First-principles data

With vdW-DF-cx, we obtain for the (010) CoNiCuAl3 surface (space group Amm2) (slab thickness = 6.1 Å) (remark: doubtful: it includes the strain energy of another functional's geometry) a surface energy of 1.9 J/m2.
With revTPSS, we obtain for the (110) TiSnS4 surface (space group Imma) (slab thickness = 5.0 Å) (remark: doubtful: it includes the strain energy of another functional's geometry) a surface energy of 0.3 J/m2.
With r²SCAN, we obtain for the (100) surface of PtCu6 (space group C2/m) (4.3 Å film) (remark: doubtful: it includes the strain energy of another functional's geometry) a surface energy of 1.6 J/m2.
Calculations on the (10-10) YIn2N3 surface (space group P-3m1) (slab thickness = 8.9 Å) with GGA-PBE yield a surface energy of 2.1 J/m2.